Calculated properties

Formula; Case; Theory; Remark; Result
(101) surface of α-cristobalite SiO2 with 4.9 Q³ silanols per nm²; "reaction O-SiH(NMe2)2* + glycol → O-SiH(NMe2)(OCH2CH2OH)* + HNMe2 (co-reactant's ligand exchange; following O-H* + SiH(NMe2)3 → O-SiH(NMe2)2* + HNMe2; the grafted Si is bonded to one O of the surface), 1.63 nm² surface cell"; RPBE//r²SCAN+rVV10; not checked against measurements; "ΔE_ads of the pre-reaction complex (negative when bound) -0.32 eV; reaction energy with reactants and products at infinite separation -0.53 eV; overall reaction energy at the most favourable site found (isolated reactants → isolated products) -0.75 eV; relative energy of the adsorbed product state before desorption (separated reactants = 0) -0.66 eV; desorption energy of the gaseous byproduct 0.12 eV"
(2×1) Ge(100) with one hydrogen atom chemisorbed on each atom of the surface dimers; etch step F2(g) → 2 F (together on a further Ge), with the surface's Ge-Ge parted (the first reaction of F2 near the Ge-Ge dimer bond of (*Ge)2(*GeH)GeF), 1.28 nm² supercell; HSE06-D3(BJ)//r²SCAN+rVV10; "not checked against measurements; a state is metallic, and so sensitive to the k-mesh; a state may be no true minimum; a structure isn't fully relaxed; its electronic state is in doubt"; ΔE_ads prior to reaction (< 0 when bound) -0.03 eV
(000-1)-oriented 4H-SiC in which every outermost carbon atom carries one hydrogen atom; etch step (*Si)3CH + CH3(g) → (*Si)3C• + CH4(g) (CH3• taking H), 0.98 nm² supercell; HSE06-D3(BJ)//r²SCAN+rVV10 with a CCSD(T) cluster correction; "not checked against measurements; on the hexagonally stacked one of this polytype's two terraces"; "ΔE_ads prior to reaction (< 0 when bound) -0.12 eV; ΔE_rxn with reactants and products at infinite separation -0.23 eV; relative energy of the adsorbed product state (separated reactants = 0) -0.38 eV; desorption energy E_des of the volatile product 0.15 eV"
bare m-HfO2(-111); reaction H2S → SH* + H* (dissociative adsorption), 1.31 nm² surface cell; rev-vdW-DF2//r²SCAN+rVV10; not checked against measurements; "ΔE_ads of the pre-reaction complex (negative when bound) -0.83 eV; energy change on forming the product from the separated reactants -1.16 eV; ΔE from the isolated reactants to the product at the lowest-energy site found -1.64 eV"
Si0.5Ge0.5(100)(2×1) with one F per dimer atom; "etch step F2(g) → F (on a further Si and a further Ge) + F (on the site's own Ge), with the surface's Si-Ge parted (the first reaction of F2 near the Ge-Ge back bond of (*Ge)GeF3; once the site has reacted with 2 F2), surface unit cell of 1.22 nm²"; r²SCAN+rVV10; "not checked against measurements; one random arrangement of the alloy"; "ΔE_ads before reaction (negative if bound) -0.16 eV; product energy with respect to the separated reactants -6.15 eV"
unmodified anatase TiO2(001); "etch step *TiCl3 + HCl(g) → *TiCl3-Cl + H (on 1 Cl) (HCl splitting its H-Cl bond; once the site has reacted with 3 HCl), surface unit cell of 1.28 nm²"; ωB97M-V//r²SCAN+rVV10; "not checked against measurements; the surface is metastable, as it has a lower form"; ΔE_ads before reaction (negative if bound) -0.47 eV
β-Si3N4(0001) with 6.0 NH2 and 6.0 NH per nm²; etch step (*N)2(*NH)Si(CH3) + H2O(g) → (*N)2(*NH)Si(OH) + CH4(g) (H2O replacing CH3), 1.50 nm² cell; HSE06-D3(BJ)//r²SCAN+rVV10; not checked against measurements; "ΔE_ads prior to reaction (< 0 when bound) -0.49 eV; ΔE_rxn with reactants and products at infinite separation -1.48 eV; relative energy of the adsorbed product state (separated reactants = 0) -1.64 eV; desorption energy E_des of the volatile product 0.16 eV"
H-covered GaN(000-1); reaction GaCl(g) + H* → GaHCl* (insertion in a surface bond) at a surface N atom, H on three top atoms in four, 1.05 nm² cell; RPBE//r²SCAN+rVV10; not checked against measurements; "adsorption energy of the reactant before it reacts (negative values mean binding) -0.67 eV; E_rxn (product vs. separated reactants) 0.01 eV"
dimerized Si(100)-(2×1), θ(H) = 1 ML, one H on every dimer atom; reaction Si-H* + Cu(acac)2 → Si-Cu(acac)* + Hacac (ligand exchange on a hydrogen-ended surface), surface cell area 1.18 nm²; HSE06-D3(BJ)//r²SCAN+rVV10; not checked against measurements; "adsorption energy of the reactant before it reacts (negative values mean binding) -0.85 eV; energy of the separated products relative to the separated reactants 0.32 eV; reaction energy from separated reactants to separated products, best site found 0.22 eV; energy change from separated reactants to products still adsorbed on the surface -0.43 eV; desorption energy E_des (gaseous product) 0.76 eV"
(10-14) surface of CoCl2; ligand transfer Cl* + CF3COOH → CF3COO* + HCl, which hands CF3COO to a top Co atom (originally bonded to 5 Cl), surface unit cell of 1.49 nm²; rev-vdW-DF2//r²SCAN+rVV10; not checked against measurements; "ΔE_ads before reaction (negative if bound) -0.71 eV; ΔE (separated reactants → separated products) 0.25 eV; reaction energy with products still adsorbed, relative to the separated reactants 0.06 eV; desorption energy of the product molecule 0.19 eV; overall reaction energy for the lowest-energy surface structure found, separated reactants to separated products 0.24 eV"
(0001) surface of LaF3; ligand transfer F* + SiCl3(CH3) → Cl* + SiFCl2(CH3), which hands Cl to a top La atom (originally bonded to 9 F), surface unit cell of 1.33 nm²; r²SCAN+rVV10; "not checked against measurements; other bonds change too"; "ΔE_ads before reaction (negative if bound) -0.64 eV; ΔE (separated reactants → separated products) -0.62 eV; reaction energy with products still adsorbed, relative to the separated reactants -1.33 eV; desorption energy of the product molecule 0.71 eV"
bare zinc-blende ZnS(110); "etch step *Zn + *SH + HBr(g) → *Zn-Br + H2S(g) (HBr turning SH into H2S; once the site has reacted with 1 HBr), 1.22 nm² cell"; rev-vdW-DF2//r²SCAN+rVV10; not checked against measurements; "ΔE_ads before reaction (negative if bound) -0.57 eV; ΔE (separated reactants → separated products) -0.22 eV; reaction energy with products still adsorbed, relative to the separated reactants -1.13 eV; desorption energy of the product molecule 0.91 eV"